Computed values

crystal & symmetry & system & theory & remark & result \\
\hline
RhCo2Ti & P4/mmm, tetragonal & - & HSE06 & - & D(E) averaged from about 0.4 eV below to about 0.4 eV above EF 0.537 states/eV per atom \\
MoCrB3 & C2/m, monoclinic & superlattice with a 2 + 2 repeat & PBEsol & - & D(E) averaged from about 0.4 eV below to about 0.4 eV above EF 0.532 states/eV per atom; spin polarization ratio near the Fermi energy 6.98 %; largest on-site spin moment 0.991 Bohr magnetons \\
AuHgCuLa & Amm2, orthorhombic & superlattice with a 1 + 1 repeat & HISS & - & D(E) averaged from about 0.4 eV below to about 0.4 eV above EF 0.480 states/eV per atom \\
Hf3Zr3N2 & R32 & 1 + 1 superlattice & rSCAN & - & D(E) averaged from about 0.4 eV below to about 0.4 eV above EF 0.674 states/eV per atom \\
Au2Cr3V3 & R32, rhombohedral & superlattice with a 1 + 1 repeat & r²SCAN & - & D(E) averaged from about 0.4 eV below to about 0.4 eV above EF 0.965 states/eV per atom; spin polarization ratio near the Fermi energy 5.56 %; largest on-site spin moment 0.699 Bohr magnetons \\
Co4NbTa & F-43m, cubic & superlattice with a 1 + 1 repeat & TM & - & D(E) averaged from about 0.4 eV below to about 0.4 eV above EF 1.451 states/eV per atom \\
K2TiCl5 & P4/mmm & - & PBEsol & - & D(E) averaged from about 0.4 eV below to about 0.4 eV above EF 0.344 states/eV per atom; spin polarization ratio near the Fermi energy 92.22 %; largest on-site spin moment 0.728 Bohr magnetons \\
Ti2GaGe & P63/mmc & - & PBEsol & - & D(E) averaged from about 0.4 eV below to about 0.4 eV above EF 0.682 states/eV per atom \\
Au3Pd3Mg2 & P21/m, monoclinic & superlattice with a 2 + 2 repeat & r²SCAN & - & D(E) averaged from about 0.4 eV below to about 0.4 eV above EF 0.349 states/eV per atom \\
Co3Ir & Imm2, orthorhombic & - & HSE06 & - & D(E) averaged from about 0.4 eV below to about 0.4 eV above EF 0.374 states/eV per atom; spin polarization ratio near the Fermi energy -25.06 %; largest on-site spin moment 2.147 Bohr magnetons \\
Al6TiZr & P4/nmm, tetragonal & superlattice with a 2 + 2 repeat & r2SCAN+rVV10 & - & D(E) averaged from about 0.4 eV below to about 0.4 eV above EF 0.297 states/eV per atom \\
Pt2NbTiSi2 & Pmc21, orthorhombic & superlattice with a 1 + 1 repeat & BEEF-vdW & doubtful: the average over energy may be far from the value at the Fermi level itself, and can even change the other way & D(E) averaged from about 0.4 eV below to about 0.4 eV above EF 0.552 states/eV per atom \\
GaZr3C & Cmcm, orthorhombic & - & mTASK & - & D(E) averaged from about 0.4 eV below to about 0.4 eV above EF 0.537 states/eV per atom \\
TaLuN2 & P63/mmc, hexagonal & - & AM05 & - & D(E) averaged from about 0.4 eV below to about 0.4 eV above EF 0.033 states/eV per atom \\
AlWMoNb & P4/mmm, tetragonal & superlattice with a 1 + 1 repeat & PBEsol & - & D(E) averaged from about 0.4 eV below to about 0.4 eV above EF 0.856 states/eV per atom; GH 75.32 GPa; polycrystalline Young's modulus (Hill) 202.6 GPa; elastic stiffness coefficient c11 341.4 GPa; elastic stiffness coefficient c12 125.2 GPa; elastic stiffness coefficient c13 193.1 GPa \\
Zn4Rh3Ru3Cr2 & Pmmm, orthorhombic & superlattice with a 1 + 1 repeat & PBEsol & - & D(E) averaged from about 0.4 eV below to about 0.4 eV above EF 0.917 states/eV per atom; spin polarization ratio near the Fermi energy 18.18 %; largest on-site spin moment 1.204 Bohr magnetons \\
Ni3Cu3C2 & R-3, rhombohedral & superlattice with a 2 + 2 repeat & PBEsol & doubtful: the average over energy may be far from the value at the Fermi level itself, and can even change the other way & D(E) averaged from about 0.4 eV below to about 0.4 eV above EF 0.433 states/eV per atom \\
AlRe2V2W & Pm, monoclinic & superlattice with a 2 + 2 repeat & HISS+SOC & - & D(E) averaged from about 0.4 eV below to about 0.4 eV above EF 0.349 states/eV per atom \\
IrPtCu & C2/m & - & PBEsol & - & D(E) averaged from about 0.4 eV below to about 0.4 eV above EF 1.028 states/eV per atom \\
VNbZr2C2N2 & Pmm2, orthorhombic & superlattice with a 1 + 1 repeat & PBEsol & - & D(E) averaged from about 0.4 eV below to about 0.4 eV above EF 0.399 states/eV per atom; maximum phonon frequency at Γ (simulation cell) 725.8 1/cm \\
Sc2SiSe & Cmcm, orthorhombic & - & PBEsol & - & D(E) averaged from about 0.4 eV below to about 0.4 eV above EF 0.491 states/eV per atom \\
AuSn & P6/mmm, hexagonal & superlattice with a 1 + 1 repeat & LDA & - & D(E) averaged from about 0.4 eV below to about 0.4 eV above EF 0.511 states/eV per atom \\
Ni2Mn2Pt & P4/m, tetragonal & superlattice with a 1 + 1 repeat & LDA & - & D(E) averaged from about 0.4 eV below to about 0.4 eV above EF 0.947 states/eV per atom; spin polarization ratio near the Fermi energy 26.42 %; largest on-site spin moment 3.318 Bohr magnetons \\
Cu2PtLa & R3m, rhombohedral & - & PBEsol & - & D(E) averaged from about 0.4 eV below to about 0.4 eV above EF 0.455 states/eV per atom \\